First-principles data

r²SCAN+rVV10 predicts that MnTi2S6 (space group P-3m1) (remark: has imaginary modes; may be too low, without LO-TO splitting) has a phonon cut-off frequency ν_max of 406 cm⁻¹.
DFT (r2SCAN) gives AlPt2Mg3 (space group Fd-3m, no. 227) a phonon cut-off frequency ν_max of 350 cm⁻¹, a phonon band centre of 194 cm⁻¹, a θ_D (from mean phonon frequency) of 372 K, a width of the largest phonon bandgap of 18 cm⁻¹, a ZPE of 36.1 meV/atom and a specific heat c_v at 298 K of 0.280 kJ/(kg K).
DFT (r2SCAN) predicts that B2 ScIr (space group Pm-3m) has a phonon cut-off frequency ν_max of 354 cm⁻¹, a phonon band centre of 182 cm⁻¹, a θ_D (from mean phonon frequency) of 349 K, a width of the largest phonon bandgap of 46 cm⁻¹, a ZPE of 33.8 meV/atom and a specific heat c_v at 298 K of 0.195 kJ/(kg K).
DFT (r2SCAN) gives RhPS (space group P213, no. 198) a phonon cut-off frequency ν_max of 489 cm⁻¹, an ω_LO,max at Γ of 473 cm⁻¹, a phonon band centre of 306 cm⁻¹, a θ_D (from mean phonon frequency) of 586 K, a width of the largest phonon bandgap of 22 cm⁻¹ and a ZPE of 56.8 meV/atom.
DFT (r2SCAN) predicts that MnIn4SnS8 (space group R3m) has a phonon cut-off frequency ν_max of 332 cm⁻¹, a phonon band centre of 177 cm⁻¹, a θ_D (from mean phonon frequency) of 340 K, a width of the largest phonon bandgap of 17 cm⁻¹, a ZPE of 32.9 meV/atom and a specific heat c_v at 298 K of 0.365 kJ/(kg K).
DFT (r2SCAN) predicts that magnesium sulfide (space group P63mc, no. 186) has a phonon cut-off frequency ν_max of 434 cm⁻¹, an ω_LO,max at Γ of 434 cm⁻¹, a phonon band centre of 249 cm⁻¹, a θ_D (from mean phonon frequency) of 478 K, a width of the largest phonon bandgap of 16 cm⁻¹ and a ZPE of 46.3 meV/atom. In the lab, MgS (NaCl type, Fm-3m) shows a zone-centre LO phonon of 430 cm⁻¹.
DFT (r2SCAN) gives CdBaO2 (space group Pnma, no. 62) a phonon cut-off frequency ν_max of 484 cm⁻¹, a phonon band centre of 212 cm⁻¹, a θ_D (from mean phonon frequency) of 406 K, a width of the largest phonon bandgap of 16 cm⁻¹, a ZPE of 39.4 meV/atom and a specific heat c_v at 298 K of 0.318 kJ/(kg K).
DFT (r2SCAN) gives SnCuTi (space group P63mc, no. 186) a phonon cut-off frequency ν_max of 256 cm⁻¹, a phonon band centre of 160 cm⁻¹, a θ_D (from mean phonon frequency) of 307 K, a width of the largest phonon bandgap of 0 cm⁻¹, a ZPE of 29.8 meV/atom and a specific heat c_v at 298 K of 0.307 kJ/(kg K).
DFT (r2SCAN) gives BaCaMg2Si2 (space group P-3m1) a phonon cut-off frequency ν_max of 316 cm⁻¹, a phonon band centre of 180 cm⁻¹, a θ_D (from mean phonon frequency) of 345 K, a width of the largest phonon bandgap of 0 cm⁻¹, a ZPE of 33.4 meV/atom and a specific heat c_v at 298 K of 0.493 kJ/(kg K).
r²SCAN+rVV10 gives InAgSiSe4 (space group I-4, no. 82) a phonon cut-off frequency ν_max of 433 cm⁻¹, an ω_LO,max at Γ of 433 cm⁻¹, a phonon band centre of 165 cm⁻¹, a θ_D (from mean phonon frequency) of 317 K, a width of the largest phonon bandgap of 169 cm⁻¹ and a ZPE of 30.7 meV/atom.
r²SCAN+U gives CoBO3 (space group R-3c, no. 167) a phonon cut-off frequency ν_max of 1359 cm⁻¹, an ω_LO,max at Γ of 1359 cm⁻¹, a phonon band centre of 605 cm⁻¹, a θ_D (from mean phonon frequency) of 1160 K, a width of the largest phonon bandgap of 272 cm⁻¹ and a ZPE of 112.5 meV/atom.
DFT (r2SCAN) predicts that C14 FeBe2 (space group P63/mmc) has a phonon cut-off frequency ν_max of 891 cm⁻¹, a phonon band centre of 445 cm⁻¹, a θ_D (from mean phonon frequency) of 854 K, a width of the largest phonon bandgap of 60 cm⁻¹, a ZPE of 82.8 meV/atom and a specific heat c_v at 298 K of 0.694 kJ/(kg K).
DFT (r2SCAN) predicts that Ga3Sr3N5 (space group P-1, no. 2) has a phonon cut-off frequency ν_max of 717 cm⁻¹, an ω_LO,max at Γ of 716 cm⁻¹, a phonon band centre of 305 cm⁻¹, a θ_D (from mean phonon frequency) of 585 K, a width of the largest phonon bandgap of 15 cm⁻¹ and a ZPE of 56.7 meV/atom.
DFT (r2SCAN) predicts that IrBa2O6 (space group P63mc, no. 186) (remark: may be too low, without LO-TO splitting) has a phonon cut-off frequency ν_max of 747 cm⁻¹.
DFT (r2SCAN) predicts that barium zinc oxysulfide (space group Cmcm, no. 63) has a phonon cut-off frequency ν_max of 634 cm⁻¹, an ω_LO,max at Γ of 634 cm⁻¹, a phonon band centre of 205 cm⁻¹, a θ_D (from mean phonon frequency) of 394 K, a width of the largest phonon bandgap of 123 cm⁻¹ and a ZPE of 38.2 meV/atom.
r²SCAN+U predicts that Mg2MnF6 (space group P-31m) has a phonon cut-off frequency ν_max of 585 cm⁻¹, an ω_LO,max at Γ of 585 cm⁻¹, a phonon band centre of 302 cm⁻¹, a θ_D (from mean phonon frequency) of 579 K, a width of the largest phonon bandgap of 0 cm⁻¹ and a ZPE of 56.1 meV/atom.
DFT (r2SCAN) gives wurtzite aluminum nitride a phonon cut-off frequency ν_max of 924 cm⁻¹, an ω_LO,max at Γ of 924 cm⁻¹, a phonon band centre of 532 cm⁻¹, a θ_D (from mean phonon frequency) of 1021 K, a width of the largest phonon bandgap of 42 cm⁻¹ and a ZPE of 98.9 meV/atom. Measurements on AlN (P63mc) find a zone-centre LO phonon of 888 cm⁻¹ (wurtzite, A1, zero-pressure intercept of linear pressure fit, Raman scattering) and a Debye temperature of 950 K.
DFT (r2SCAN) predicts that Tm2O2S (space group P-3m1) has a phonon cut-off frequency ν_max of 572 cm⁻¹, an ω_LO,max at Γ of 571 cm⁻¹, a phonon band centre of 282 cm⁻¹, a θ_D (from mean phonon frequency) of 541 K, a width of the largest phonon bandgap of 0 cm⁻¹ and a ZPE of 52.4 meV/atom.
DFT (r2SCAN) predicts that Ba4Zr3O10 (space group I4/mmm) has a phonon cut-off frequency ν_max of 790 cm⁻¹, a phonon band centre of 268 cm⁻¹, a θ_D (from mean phonon frequency) of 515 K, a width of the largest phonon bandgap of 60 cm⁻¹, a ZPE of 49.9 meV/atom and a specific heat c_v at 298 K of 0.364 kJ/(kg K).
r²SCAN+rVV10 gives SrYAuTe3 (space group P21/m) a phonon cut-off frequency ν_max of 197 cm⁻¹, an ω_LO,max at Γ of 195 cm⁻¹, a phonon band centre of 96 cm⁻¹, a θ_D (from mean phonon frequency) of 185 K, a width of the largest phonon bandgap of 0 cm⁻¹ and a ZPE of 17.9 meV/atom.
r²SCAN+rVV10 predicts that C6H8CdCl2N2 (space group P21/m, no. 11) has a phonon cut-off frequency ν_max of 3520 cm⁻¹, an ω_LO,max at Γ of 3520 cm⁻¹, a phonon band centre of 1080 cm⁻¹, a θ_D (from mean phonon frequency) of 2072 K, a width of the largest phonon bandgap of 1486 cm⁻¹ and a ZPE of 200.9 meV/atom.
DFT (r2SCAN) predicts that Be2CaAs2 (space group P-3m1, no. 164) has a phonon cut-off frequency ν_max of 509 cm⁻¹, an ω_LO,max at Γ of 501 cm⁻¹, a phonon band centre of 264 cm⁻¹, a θ_D (from mean phonon frequency) of 506 K, a width of the largest phonon bandgap of 77 cm⁻¹ and a ZPE of 49.1 meV/atom.
r²SCAN+rVV10 gives Mg2Ga2Se2S3 (space group P-3m1) a phonon cut-off frequency ν_max of 462 cm⁻¹, a phonon band centre of 206 cm⁻¹, a θ_D (from mean phonon frequency) of 396 K, a width of the largest phonon bandgap of 47 cm⁻¹, a ZPE of 38.4 meV/atom and a specific heat c_v at 298 K of 0.462 kJ/(kg K).
DFT (r2SCAN) predicts that Zn4KSbO7 (space group P63mc, no. 186) has a phonon cut-off frequency ν_max of 700 cm⁻¹, a phonon band centre of 323 cm⁻¹, a θ_D (from mean phonon frequency) of 620 K, a width of the largest phonon bandgap of 97 cm⁻¹, a ZPE of 60.2 meV/atom and a specific heat c_v at 298 K of 0.480 kJ/(kg K).